Computed values

| Compound | Symmetry | Functional | Remark | Result |
|---|---|---|---|---|
| Co2CrVO6 | C2, No. 5 | r²SCAN | - | calculated E_CBM − E_VBM over the mesh k-points only (may exceed the true E_g, taken as 0 if below 0.1 eV) 0.51 eV |
| MoPdGe2 | P21 | HSE | - | calculated E_g 0.00 eV |
| NaLiMn2S4 | Pmm2, No. 25 | GGA-PBE | not the ground state | density of states within about 0.2 eV of the Fermi energy 0.439 states/eV per atom; largest on-site spin moment 3.753 Bohr magnetons |
| Ca2HfSnO6 | Amm2, No. 38 | BLYP | - | m_e* 0.38 m0 |